Computed values

bismuth niobium oxide BiNbO4 (#13), with the lattice vectors of InNbO4
functional: HSE12s+SOC
lowest zone-centre optic mode frequency (negative when imaginary): 86.84 cm^-1

hafnium tungsten carbide HfW2C3 (#164)
functional: r2SCAN
enthalpy of formation: -0.27 eV atom⁻¹

Pt-Pd-Al compound Pt4Pd3Al (#139)
functional: r2SCAN
enthalpy of formation: -0.39 eV atom⁻¹

InAsO4 (#82)
functional: PBEsol
ε(0): 5.7